An N atom (bonded to 2 N, and to Zr of the surface) of intact adsorbed benzotriazole on clean m-ZrO₂(-111) (coverage 0.75 per nm²) was studied in r2SCAN+rVV10, where its shortest bond length N-N equals 1.31 Å, its longest bond length N-N equals 1.32 Å, its bond length N-Zr (to the surface) equals 2.59 Å and its height above the adsorbate-free surface's top heavy atom equals 1.0 Å.